Formula  Space group  System  Functional  Remark  Result  measured
tetragonal Au1 Pt3 Si4 Sr2  P-4m2, No. 115  -  DFT-r2SCAN  -  field gradient Vzz (Au) 5.04 ×10²¹ V/m²; field gradient's asymmetry (Au) 0.00  -
tetragonal Ba1 Ga1 Ge1 Ir2  I4mm, No. 107  -  DFT-r2SCAN  -  quadrupole coupling size (Ir) 259 MHz; highest NQR line (Ir) 130 MHz  -
a-Zn–Sn–O (20 at.% Zn, 20 at.% Sn and 60 at.% O)  -  Sn-site Mn (MnSn), average over sites  DFT-HSE06  this method missed its lab check; a learned potential made the glass  vertical level above valence band (charge -1 to 0) 0.25 eV; vertical level below conduction band (charge -1 to 0) 2.25 eV; vertical level above valence band (charge -2 to -1) 1.61 eV; vertical level below conduction band (charge -2 to -1) 0.90 eV  -
triclinic Cl14 Co3 K6  P1, No. 1  -  r2SCAN+U+rVV10  -  net moment 0.22 μB/atom  -
ScMnGa  Imma  -  r2SCAN + SOC  -  magnetic anisotropy constant 0.048 MJ/m³; magnetic anisotropy energy 0.016 meV per magnetic atom  -
kyanite-type Al2GeO5  -  Al antisite on the Ge site (AlGe), 2i site, fractional coordinates 0.31, 0.29, 0.67, growth regime where this defect forms most readily  r2SCAN with HSE06 band edges  further charges may be stable  formation energy with Fermi level in mid gap 0.40 eV  -
monoclinic Ba2 O8 Sn3  C2/m, No. 12  Ba-site Nd (NdBa), defect formation energy minimized over growth conditions  r2SCAN with HSE06 band edges  further charges may be stable  formation energy with Fermi level at valence band top (charge +1) -2.36 eV  -
F-43m GaAs(100) on Fd-3m C(100)  -  -  r2SCAN+rVV10 with HSE06 band edges  -  valence offset (film less substrate) 0.79 eV; conduction offset (film less substrate) -3.21 eV  C on GaAs: Schottky barrier for electrons = 0.79 eV (transferred CVD graphene contact, zero bias, thermionic emission J-V-T)
orthorhombic La1 O9 Sb3  Cmcm, No. 63  La-site vacancy (VLa)  r2SCAN with HSE06 band edges  -  unpaired electrons (charge +3) 2  -
FeCo14Ni  Amm2  -  r2SCAN + SOC  -  orbital moments (spins along b, Fe) 0.061 μB; orbital moments (spins along c, Fe) 0.055 μB  -
tetragonal F1 Hg1 K1  P4/nmm, No. 129  -  r2SCAN+rVV10  -  field gradient Vzz (Hg) -3.16 ×10²¹ V/m²; field gradient's asymmetry (Hg) 0.00  -
tetragonal B1 Ba1 Ru1  P4/nmm, No. 129  -  r2SCAN+rVV10  -  nearest neighbours (Ru–B) 2.11 Å; nearest neighbours (Ba–B) 3.17 Å  -
orthorhombic Mg5 Pt2 Y1  Immm, No. 71  -  DFT-r2SCAN  -  field gradient Vzz (Pt) -7.91 ×10²¹ V/m²; field gradient's asymmetry (Pt) 0.08  -
trigonal Au1 Mn1 Sn2  P-3m1, No. 164  -  DFT-r2SCAN  -  quadrupole coupling size (Au) 130 MHz; highest NQR line (Au) 64.9 MHz  -
orthorhombic Ge1 Ir1 Ni1  Pnma, No. 62  193Ir Mössbauer spectrum  DFT-r2SCAN  -  quadrupole splitting (Ir) 1.26 mm/s; field gradient Vzz (Ir) 8.15 ×10²¹ V/m²; field gradient's asymmetry (Ir) 0.16  -
trigonal Bi1 Cl6 Hg1 Tl1  P-31c, No. 163  -  r2SCAN+rVV10  -  field gradient Vzz (Hg) 0.027 ×10²¹ V/m²; field gradient's asymmetry (Hg) 0.00; quadrupole coupling size (Hg) 0.253 MHz; highest NQR line (Hg) 0.126 MHz  -
AgIn3As2S2  P-4m2  -  HSE06 + SOC  -  undoped Seebeck coefficient with scattering by density of states (600 K) -548 μV/K; undoped Seebeck coefficient with scattering by density of states (900 K) -351 μV/K  -
α-quartz silica  P3221, No. 154  Al–C defect pair (AlSi–CO)  DFT-r2SCAN  Al_Si–C_O(-1) is lower with its parts further apart  transition level above valence band (-1/-2) 5.18 eV  -
hexagonal Ir1 Ni6 Rh1  P-6m2, No. 187  -  r2SCAN + SOC  -  magnetic anisotropy constant 0.87 MJ/m³  -
Ba2OSe  Pmn21  O vacancy  r2SCAN+rVV10 with HSE06 band edges  further charges may be stable  classical barrier to nonradiative capture (electron capture at charge +2) 0.51 eV  -
trigonal Cs3 Np1 Se9 U2  P-3m1, No. 164  -  r2SCAN+rVV10  -  mean Bader basin volume (Cs) 37.0 Å³; mean Bader basin volume (U) 19.5 Å³; mean Bader basin volume (Np) 19.9 Å³; mean Bader basin volume (Se) 35.8 Å³  -
tetragonal Nb1 Pt1 Ru1 Zn1  I-4m2, No. 119  -  DFT-r2SCAN  -  field gradient Vzz (Pt) 10.7 ×10²¹ V/m²; field gradient's asymmetry (Pt) 0.00  -
monoclinic Au1 Ba4 Rh1  P21/c, No. 14  -  DFT-r2SCAN  -  field gradient Vzz (Au) 11.9 ×10²¹ V/m²; field gradient's asymmetry (Au) 0.87; quadrupole coupling size (Au) 157 MHz; highest NQR line (Au) 87.8 MHz  -
β-potassium ditelluride  P63/mmc, No. 194  -  HSE06 + SOC  -  undoped Seebeck coefficient (900 K) -264 μV/K  -